DFT results

compound	symmetry	system	functional	adsorption energy of whole CO2 by a learned potential, which relaxed the structures [eV]
Y2Bi2Ni2ThO4	I4/mmm	(105) surface	PET-MAD	-0.80